When a neutral Si vacancy defect (Vac_Si) in orthorhombic TiNiSi (24-atom supercell) is calculated with TM, the density of states within about 0.4 eV of the Fermi level is 0.681 states/eV per atom.